## Si–O cleavage reaction SiF₃–OZr(OH)₃ + F⁻ in water (zirconium silicate cluster model), microsolvated by 3 extra waters, 1 mol/L etchant, associative route
r²SCAN-D4/SMD//B3LYP-D4 results
remark: this method missed its lab check; the change with temperature is unreliable; the metal has fewer neighbors than in many solids, so may react far more easily than its film; the metal may hold too few waters; forms with a further bridge, which can be much lower, were left out
lg(k/s⁻¹) per bond from Eyring theory at 80 °C and c(etchant) = 1 mol/L: 7.1

## clean rutile TiO₂(110), reaction H2O → OH* + H* (dissociative adsorption), 1.15 nm² surface cell
RPBE//r²SCAN+rVV10 results
remark: not checked against measurements; sensitive to the slab's thickness
energy of adsorption before reaction, with negative values for bound states: -0.40 eV
product energy referenced to the separated reactants: -0.51 eV

## monoclinic hafnium oxide, O-site F neighboring Hf-site Y (F(O)–Y(Hf)), energetically preferred configuration in each charge state
HSE06 results
remark: the supercell may bias an open shell's anisotropy; not checked against measurements
slope of defect formation energy vs. (001) biaxial tensile strain, charge state +1, Fermi level at VBM: -107 meV/%
rate of change of formation energy with axial tensile strain, stress applied along [100] only, charge +1, electron chemical potential at the valence band maximum: -29 meV/%

## Ta(CH₃)₃Cl₂* dissociation into Ta(CH₃)₃Cl* and Cl* on Si-terminated TaSi₂(10-12) with 17.7 preadsorbed Ta atoms per nm², surface cell area 1.53 nm²
RPBE//rev-vdW-DF2 results
remark: the surface itself rearranges; it may split as it lands; the layer has a lower arrangement that the search missed; the barrier may be far too high, as the path may not begin at the reactant's lowest pose
activation energy from the adsorbed reactant: 0.79 eV

## InMe3 adsorbed on GaN(0001), with three Cl for every four top Ga atoms, not dissociated, surface concentration 0.95E14 cm-2
r²SCAN+rVV10 results
remark: not checked against measurements; partly dissociated, with a bond stretched by over 18%; the slab has an unscreened polarization field; a bond of the surface opens
energy of adsorption, negative when adsorption is favorable: -1.20 eV

## Si-O bond breaking by F⁻(aq) in SiO₂ modeled as a Si(OH)F₂-OSiH₃ cluster, microsolvated by 4 extra waters, 1 mol/L etchant, associative route
ωB97M-V/C-PCM//B3LYP-D4 results
remark: this method missed its lab check; the change with temperature is unreliable
lg(k/s⁻¹) per bond from Eyring theory at 80 °C and c(etchant) = 1 mol/L: 3.2

## wurtzite AlN (P63mc), interstitial Ni, charge +1, 1 unpaired electron, no free-carrier scattering, 1e20 defects/cm³, averaged over directions
PBEsol (partly with r²SCAN force constants) + T-matrix and Boltzmann transport results
remark: the same calculation in r2SCAN missed its lab check on dopants that give free carriers; the defect's scattering is probably a little low; leaves out scattering by the defect's spin or reorientation; sensitive to a small gap between the defect's levels
lattice thermal conductivity suppression (1 − κL/κL,0) at 300 K: 67 %
increase in inverse thermal conductivity at 300 K: 6.4 m K/kW

## indium phosphide, In-site Si neighboring a P vacancy defect (Si(In)–Vac(P)), charge +1, Cs symmetry, local vibrational mode: the highest of 5
r²SCAN results
fractional contribution of the defect's silicon atom to the kinetic energy of the mode: 0.56
greater of the fractional contributions to the mode kinetic energy from the 2 P neighbours 2.29 Å away from the Si of the defect: 0.22
lower of the kinetic energy distribution (KED) fractions for the 2 phosphorus atoms 2.29 Å from the defect's silicon: 0.19
angle between ⟨110⟩ and the displacement of the defect Si atom: 3 deg

## a-InGaZnO (In:Ga:Zn = 2:1:3), O atom (bonded to 2 In and 2 Zn; 3.70 Å from the defect) at an O vacancy (charge +2; the missing O was bonded to 3 In and 1 Zn; nearest metals Zn at 2.1 Å, In at 2.2 Å, In at 2.4 Å, In at 2.6 Å and In at 3.5 Å)
HSE06 on r²SCAN geometries results
remark: such values missed their lab check; a learned potential made the glass; includes a lasting rearrangement of the glass
¹⁷O quadrupole coupling constant (C_Q): -2.59 MHz

## N diffusion away from the bulk at the Al-terminated NiAl(100) surface, 7 N adatoms per cell (10.6 nm⁻²), the most weakly bound one resurfacing from its preferred site at most 2.15 Å deep to its preferred surface site while the rest remain adsorbed
r²SCAN+rVV10 on rescaled rev-vdW-DF2 geometries results
remark: not checked against measurements; metastable, as a structure with another adatom moved lies lower; not the effective barrier, as the route passes a lower minimum that would trap the atom
ETS − EIS without zero-point energy: 3.66 eV

## SiC (F-43m), in compression along [100], other stresses relaxed
r²SCAN results
compressive true stress σ_true at 24% compressive strain: 53.7 GPa
compressive true stress σ_true at 26% compressive strain: 55.4 GPa
compressive true stress σ_true at 28% compressive strain: 57.4 GPa
compressive true stress σ_true at 30% compressive strain: 59.7 GPa

## amorphous In-Zn-O with In:Zn = 1:1, O atom (neighbours Zn at 1.95 Å (which has 4 O), Zn at 1.97 Å (4 O), In at 2.09 Å (6 O), In at 2.47 Å (5 O); 2.95 Å from the defect) at an O vacancy holding one H (charge +1; as H on metal; the missing O was bonded to 1 In and 2 Zn; nearest metals Zn at 1.7 Å, Zn at 1.9 Å, In at 2.2 Å, Zn at 3.3 Å and Zn at 3.5 Å)
r²SCAN ΔSCF results
remark: not checked against measurements; a learned potential made the glass; without the cell's charged background, about 0.2 eV higher per unit of positive charge
O 1s core-level binding energy shift relative to the O average in the defect-free film: 0.09 eV